DFT results

crystal, space group, theory, volume [Å³ per atom]
NaTePO5, P-1, PBEsol, 13